{"compound": "S8Sn2TaZr", "space_group": "P2/m", "system": "Sb replacing Sn (SbSn) (site 2 of 2), 1/4 substitution", "method": "MACE-MPA-0 (machine-learned potential)", "remark": "doubtful: it includes the strain energy of another functional's geometry", "ΔE_sub [eV]": 0.89}
{"compound": "(100)-oriented BS5Y6 surface", "space_group": "C2/m", "system": "slab thickness = 9.4 Å", "method": "r2SCAN+SOC", "density of states N(E) averaged over approximately E_F ± 0.2 eV [states/eV per atom]": 0.400}
{"compound": "(010)-oriented NbNiPZr surface", "space_group": "P21/m", "system": "slab thickness = 3.6 Å", "method": "HSE06", "remark": "doubtful: it includes the strain energy of another functional's geometry", "surface energy [J/m^2]": 2.33}
{"compound": "Al2O3", "space_group": "C2/c", "system": "(001) surface, 11.6 Å film", "method": "HSE06", "average nearest-neighbor distance [Å]": 1.747, "slab thickness between the outermost nuclei [Å]": 10.56, "smallest interatomic separation [Å]": 1.644}
{"compound": "(001)-oriented Au4Nb surface", "space_group": "I4/mmm", "system": "slab thickness = 10.2 Å", "method": "HSEsol", "density of states N(E) averaged over approximately E_F ± 0.2 eV [states/eV per atom]": 0.330}
{"compound": "(11-20)-oriented H2SSeY2 surface", "space_group": "P-3m1", "system": "slab thickness = 9.4 Å", "method": "HISS", "calculated E_g (direct) [eV]": 3.253}
{"compound": "K3ZrNb2O9", "space_group": "P-3m1", "system": "neutral N interstitial, 30-atom cell", "method": "HISS", "remark": "doubtful: the average over energy may be far from the value at the Fermi level itself, and can even change the other way", "density of states N(E) averaged over approximately E_F ± 0.4 eV [states/eV per atom]": 0.090}
{"compound": "BaIO6Tl", "space_group": "P312", "system": "neutral Cu interstitial (Cu_i), 27-atom host supercell", "method": "DD-RSH-CAM", "net spin magnetization integrated over the cell [μ_B]": 1, "max. atomic spin moment m_s [μ_B]": 0.884}
{"compound": "Ba2S6SnTe", "space_group": "Pmn21", "method": "HSE06", "remark": "doubtful: it includes the strain energy of another functional's geometry", "excess enthalpy over a mechanical mixture of Pnma BaTeS3 and Pnma BaSnS3 [meV/atom]": 60.12}
{"compound": "BaPt2Zn4", "system": "thin film exposing the (100) face, around 8 Å in thickness, indices relative to the ordered structure's axes, outermost Zn exchanged for Mg", "method": "r2SCAN", "work function [eV]": 3.42}
{"compound": "Ba3AgSb2O9", "space_group": "P-3m1", "system": "neutral H interstitial, 45-atom cell, from the pure elements", "method": "PBEsol", "remark": "doubtful: a missing or small moment may come from starting with too little spin, or none", "defect formation enthalpy ΔH_f [eV]": -1.04}
{"compound": "(110)-oriented Cd2Se3Zn surface", "space_group": "Cmc21", "system": "slab thickness = 4.1 Å", "method": "HSE12", "conduction band minimum below the vacuum level [eV]": 3.20}
{"compound": "AuNi4Ti", "space_group": "F-43m", "system": "neutral Ni vacancy (VNi), 24-atom host supercell", "method": "r2SCAN", "density of states N(E) averaged over approximately E_F ± 0.4 eV [states/eV per atom]": 0.820}
{"compound": "(10-10)-oriented GeNi2Zn2 surface", "space_group": "P-3m1", "system": "slab thickness = 3.4 Å", "method": "r2SCAN", "remark": "doubtful", "work function [eV]": 4.46}
{"compound": "HfO6SiZn2", "space_group": "R3", "method": "HSE06", "average volume per atom [Å³/atom]": 9.9}
{"compound": "CrIr2Zn", "space_group": "P4/mmm", "method": "r2SCAN", "remark": "doubtful: it includes the strain energy of another functional's geometry", "heat of formation [eV/atom]": -0.17}
{"compound": "MoNb5", "space_group": "P4/mmm", "method": "SOGGA", "calculated band gap [eV]": 0.00}
{"compound": "TiNbCN", "space_group": "I41md", "method": "r2SCAN+SOC", "remark": "doubtful: it includes the strain energy of another functional's geometry", "heat of formation [eV/atom]": -1.26}
{"compound": "(100)-oriented Ag3Zr4 surface", "space_group": "I4/mmm", "system": "slab thickness = 6.7 Å", "method": "PBEsol", "work function [eV]": 3.56}
{"compound": "C2GaMo2Ti", "space_group": "P63/mmc", "method": "r2SCAN+SOC", "density of states N(E) averaged over approximately E_F ± 0.4 eV [states/eV per atom]": 0.421}
{"compound": "RbKNaSb", "space_group": "F-43m", "system": "neutral K vacancy, 32-atom cell", "method": "HSE06", "max. atomic spin moment m_s [μ_B]": 0.088}
{"compound": "CdHg2SeTe2", "space_group": "C2", "method": "HSE06", "electron effective mass [m_0]": 0.30}
{"compound": "LiSe2TlZn", "space_group": "P3m1", "system": "In replacing Tl (InTl), x_In = 25%", "method": "r2SCAN+rVV10", "unit cell dimension a [Å]": 4.128, "cell length c [Å]": 7.949, "mean dopant-site bond length (CN = 9) [Å]": 3.397, "relative change in volume per atom [%]": 0.035}
{"compound": "C4CrHf2Ti", "space_group": "C2/m", "method": "r2SCAN", "lowest Γ-point phonon frequency excluding acoustic modes (imaginary reported as negative) [cm^-1]": 151.1}